Relaxed structures from a DFT study of Mg substituting for Al at the (112)[1-10] symmetric tilt grain boundary in θ-CuAl2

They can include metastable forms and reference structures, such as a clean host or a free molecule. Learned potentials proposed many of the starting structures, and made any amorphous part.

A bicrystal and its third vector (Al91Cu46Mg), relaxed in r2SCAN:
138
Lattice="8.4873 4.8752 0.0069 0 9.7504 0.0069 0.0098 0.017 24.164" pbc="T T T"
Cu 2.2 10.495 0.032
Al 5.26 6.223 0.243
Cu 5.408 8.666 0.205
Al 5.38 11.35 0.301
Al 1.018 3.468 0.849
Al 1.047 8.435 1.066
Cu 7.334 7.248 1.549
Cu 3.238 2.313 1.648
Cu 3.235 7.185 1.644
Cu 7.443 12.096 1.566
Al 6.684 4.682 1.801
Al 3.843 9.617 1.831
Al 3.939 4.652 1.851
Al 6.829 9.656 1.851
Al 1.083 1.124 2.412
Al 1.131 5.882 2.397
Al 5.32 7.292 3.09
Al 5.345 12.131 3.08
Cu 7.452 6.048 3.749
Al 2.422 3.539 3.827
Cu 3.228 6.006 3.818
Al 2.443 8.41 3.83
Al 8.253 8.434 3.794
Cu 3.221 10.899 3.832
Cu 7.492 10.935 3.801
Al 8.258 13.337 3.776
Al 5.351 4.741 4.465
Al 5.35 9.618 4.47
Al 1.096 1.23 5.229
Al 1.116 6.102 5.232
Al 3.995 2.382 5.904
Cu 3.224 4.812 5.91
Cu 7.474 4.854 5.853
Al 3.999 7.257 5.899
Al 6.709 7.285 5.872
Cu 3.23 9.7 5.906
Cu 7.468 9.724 5.873
Al 6.7 12.172 5.872
Al 1.095 3.576 6.532
Al 1.103 8.456 6.522
Al 5.351 4.914 7.286
Al 5.353 9.79 7.31
Al 8.278 11.028 7.916
Cu 3.22 3.62 7.998
Al 2.455 6.078 7.99
Al 8.251 6.136 7.954
Cu 3.232 8.496 7.99
Cu 7.471 8.527 7.96
Al 2.439 10.956 7.984
Cu 7.477 13.407 7.953
Al 5.349 7.245 8.633
Al 5.357 12.145 8.636
Al 1.084 3.652 9.329
Al 1.105 8.713 9.306
Al 6.714 4.953 9.882
Al 6.799 9.903 9.874
Al 3.957 9.706 10.021
Cu 3.211 2.363 10.124
Al 3.836 4.794 10.093
Cu 3.199 7.289 10.129
Cu 7.389 7.359 10.186
Cu 7.426 12.304 10.223
Al 1.047 6.11 10.627
Al 1.139 1.386 11.039
Al 5.321 6.581 11.424
Al 5.234 11.614 11.406
Al 0.018 3.859 11.879
Al 0.303 8.756 11.861
Cu 5.939 9.037 11.932
Cu 6.371 4.101 12.16
Cu 3.026 5.962 12.257
Al 3.276 8.406 12.337
Al 3.083 3.299 12.379
Mg 7.491 11.164 12.939
Al 7.469 6.203 13.083
Cu 1.064 2.523 13.657
Cu 1.249 7.448 13.685
Cu 5.276 7.445 13.735
Cu 5.208 12.37 13.746
Al 1.628 4.993 13.927
Al 4.631 5.038 13.895
Al 1.877 9.97 13.904
Al 4.631 9.998 13.901
Al 7.39 8.66 14.489
Al 7.421 13.575 14.523
Al 3.148 2.523 15.166
Al 3.214 7.366 15.218
Al 0.249 1.314 15.861
Cu 1.019 3.714 15.891
Cu 5.272 3.769 15.922
Al 0.254 6.235 15.883
Al 6.053 6.237 15.913
Cu 1.065 8.621 15.854
Cu 5.291 8.654 15.903
Al 6.082 11.132 15.909
Al 3.145 5.032 16.563
Al 3.168 9.923 16.563
Al 7.393 8.555 17.323
Al 7.405 13.447 17.324
Cu 1.037 9.814 17.947
Al 1.804 2.493 17.966
Cu 1.032 4.938 17.958
Cu 5.27 4.965 17.999
Al 1.802 7.377 17.962
Al 4.516 7.41 17.988
Cu 5.287 9.851 17.999
Al 4.509 12.279 17.993
Al 7.404 6.21 18.616
Al 7.408 11.087 18.616
Al 3.151 4.873 19.393
Al 3.157 9.754 19.381
Cu 1.027 1.259 20.045
Al 0.228 3.638 20.019
Cu 1.026 6.141 20.04
Al 0.239 8.527 20.024
Al 6.06 3.711 20.074
Cu 5.278 6.174 20.081
Al 6.055 8.591 20.088
Cu 5.283 11.04 20.096
Al 3.148 2.524 20.721
Al 3.154 7.414 20.715
Al 7.404 5.971 21.405
Al 7.421 10.96 21.429
Al 1.748 4.778 21.937
Al 1.773 9.689 21.956
Al 4.575 4.965 22.117
Cu 5.305 7.391 22.217
Al 4.633 9.874 22.195
Cu 5.303 12.3 22.211
Cu 1.097 2.376 22.32
Cu 1.101 7.281 22.269
Al 7.463 8.514 22.829
Al 7.38 13.268 23.127
Al 3.264 3.081 23.483
Al 3.166 8.02 23.491
Al 8.274 5.89 23.943
Al 8.488 10.767 23.968
Cu 2.522 5.557 24.087
